crystal & space group & theory & remark & result \\
\hline
P-AuBr & - & r2SCAN+D3(BJ) & - & hole mass (harmonic mean over directions) 0.696 m_e \\
Al1 Ga1 O6 Sc2 & R3 & DFT-PBEsol & doubtful & hole mass (harmonic mean over directions) 2.007 m_e \\
ordered Hf$_{0.5}$Zr$_{2.5}$N$_{4}$ & R$\bar{3}$m & DFT-PBEsol & - & hole mass (harmonic mean over directions) 0.619 m_e; energy of mixing from Hf3N4 and Zr3N4 in the Fd-3m structure -2.951 meV/atom \\
Al2 Ga1 Se5 Te1 Tl3 & Cm & PBE+D3(BJ) & - & hole mass (harmonic mean over directions) 0.143 m_e; shear modulus (Hill average) 14.60 GPa; Young's modulus (Hill average) 36.90 GPa; highest zone-centre vibration of the computed cell 383.1 cm⁻¹; energy of mixing from Tl3Ga3Se5Te and Tl3Al3Se5Te in the Cm structure -10.93 meV/atom; Poisson's ratio (Hill average) 0.263 \\